Task: estimate the HSE result for In₄Al₃P₄As₃ in R3m (external pressure of 1.5 GPa).
Answer: theoretical band gap 1.69 eV

Task: estimate the GGA-PBEsol result for PtNi₇ in P6̄m2.
Answer: polycrystalline shear modulus in the Voigt-Reuss-Hill approximation 84.11 GPa, Young's modulus (Voigt–Reuss–Hill average) 225.2 GPa, elastic constant C11 372.8 GPa, elastic constant C12 173.9 GPa, elastic constant C13 155.2 GPa and elastic constant C33 384.5 GPa